| formula | system | theory | remark | stable charge state q at E<sub>F</sub> = E<sub>V</sub> (In<sub>0.5</sub>Ga<sub>0.5</sub>As) [e] | equilibrium charge state with E<sub>F</sub> at the conduction band edge of In<sub>0.5</sub>Ga<sub>0.5</sub>As [e] |
|---|---|---|---|---|---|
| an In vacancy near the interface of Al2O3 on As-terminated In0.5Ga0.5As(001) | 5.4 Å into the In0.5Ga0.5As from interface 2, the lower As-terminated (001) face of In0.5Ga0.5As against Al2O3, at a site bonded to 4 As | DFT-HSE06 | one site in one model; shallow levels aren't counted; the defect moves or rebonds away from this site | 1 | -1 |